Computed values

## YCI in C2/m, #12
r2SCAN+D4 results
enthalpy of formation: -1.06 eV per atom

## Cu4Ga5Al in P-3m1
DFT-r2SCAN results
enthalpy of formation: -0.06 eV per atom